Computed values

1. single Ru adatom on Mo(110) with Ga in a quarter of its top layer: transition-state theory on RPBE with r2SCAN+rVV10's prefactor (remark: not checked against measurements; the added element's arrangement is assumed; the prefactor is assumed, and may be tenfold off) per-path rate constant for adatom exchange with a surface atom at 25 °C 0.0064 s⁻¹, per-path rate constant for adatom exchange with a surface atom at 100 °C 5.0 s⁻¹, per-path rate constant for adatom exchange with a surface atom at 250 °C 9800 s⁻¹, per-path rate constant for adatom exchange with a surface atom at 400 °C 650000 s⁻¹
2. bond-breaking step that turns adsorbed AlCl₃ into adsorbed AlCl₂ plus chlorine adatom on Al/Sc-terminated Al₃Sc(111): RPBE//rev-vdW-DF2 barrier height from the adsorbed reactant to the transition state 0.12 eV, energy of the activated complex relative to the reactant in the gas phase -0.78 eV
3. polar orthorhombic (Pca21) HfO₂ with Bi on 6.25% of the cation sites and compensating vacancies on 1.56% of the O sites, zero stress, single Hf₃₀Bi₂O₆₃ SQS, single domain, axis 1 ∥ long axis, axis 3 ∥ P (fluorite reference): r2SCAN+rVV10 (remark: not checked against measurements) stiffness coefficient C11 371 GPa, stiffness coefficient C22 380 GPa, stiffness coefficient C33 380 GPa, stiffness coefficient C23 127 GPa, stiffness coefficient C13 111 GPa, stiffness coefficient C12 143 GPa
4. non-crystalline In-Ga oxide of metal composition In:Ga = 1:5, O atom (neighbours Ga at 1.77 Å (which has 4 O), Ga at 1.80 Å (4 O); 2.2 Å from the defect) at an O vacancy (charge +2; the missing O was bonded to 1 In and 2 Ga; nearest metals Ga at 2.0 Å, In at 2.4 Å, Ga at 2.5 Å, Ga at 3.4 Å and Ga at 3.7 Å): HSE06 on r2SCAN geometries (remark: such values missed their lab check; a learned potential made the glass; the structure isn't a minimum in HSE06; includes a lasting rearrangement of the glass) electric quadrupole coupling constant C_Q of the O-17 nucleus -7.27 MHz, η (EFG) 0.65
5. bare Cu(111), ordered monolayer of the thiol C11H25NS (R-SH → RS* + ½ H2, R = 11-aminoundecyl): optB88-vdW on rev-vdW-DF2 geometries (remark: not checked against measurements; without the metal adatoms that real thiolates bind; a small difference, which magnifies errors) reaction energy ΔEr per molecule inserted into the monolayer (from 3.64 to 4.55 molecules/nm², negative if downhill) -2.5 eV, reaction energy ΔEr per molecule inserted into the monolayer (from 4.55 to 5.21 molecules/nm², negative if downhill) -2.3 eV
6. wurtzite ZnO (No. 186), Cu substitutional on Zn neighboring a Zn-site vacancy (Cu_Zn–V_Zn), charge +1, spin 2, about C1 symmetry, nucleus: O with 3 Zn at 2.00 to 2.02 Å, 3.87 Å from the atom with the most spin: HSE06 (remark: the ground state is unsure; sensitive to the k-mesh) PAW-sphere p spin population of the atom 0.676 electrons
7. complex formed between WO₂Cl₂ and SiH₃ prior to the gas-phase abstraction yielding WO₂Cl and SiH₃Cl, total electron spin 1/2: ωB97X-D3(BJ) tungsten–chlorine distance for the bond that the reaction cleaves 2.31 angstrom, Mayer bond index of the W-Cl bond that the reaction cleaves 0.96, r_Si–Cl (bond formed during the reaction) 3.05 angstrom, Mayer bond index of the Si-Cl bond that the reaction creates 0.11
8. gaseous YMe2⁻, singlet, anion of: dimethylyttrium: r2SCAN-D4//ωB97X-D3(BJ) electronic energy difference (triplet minus singlet) 0.29 eV
9. CH₃N* → CH₂N* + H* on the Si-terminated C54-TiSi₂(111) surface: rev-vdW-DF2 (remark: not checked against measurements) reaction energy with each species adsorbed separately 0.61 eV
10. H/O/TiN(111) with a full O layer on the next-layer N sites and an H:O ratio of 1:3, H sitting on O, reaction O-H* + MoOCl4 → O-MoOCl3* + HCl, 0.93 nm² surface unit cell: r2SCAN+rVV10 (remark: this method missed its lab check on barriers; a lower path may exist; includes a rearrangement of the surface) activation barrier from the adsorbed state 0.62 eV
11. Ti-for-Se substitution in a freestanding 2H-phase MoSe₂ monolayer: r2SCAN+rVV10+SOC (remark: such values missed their lab check) (+1/0) thermodynamic transition level above the valence band edge 0.00 eV, (+1/0) thermodynamic transition level below the conduction band edge 1.46 eV, (+1/0) charge transition level relative to the vacuum level -5.48 eV, (0/-1) thermodynamic transition level above the valence band edge 1.69 eV, (0/-1) thermodynamic transition level below the conduction band edge -0.22 eV, (0/-1) charge transition level relative to the vacuum level -3.80 eV
12. CO(ads) on NbSi₂(10-12) with Si termination: rev-vdW-DF2 (remark: this method missed its lab check on binding energies) G_ads (harmonic), 10 Pa, 200 °C -0.27 eV, G_ads (harmonic), 10 Pa, 300 °C -0.05 eV, G_ads (harmonic), 10 Pa, 400 °C 0.18 eV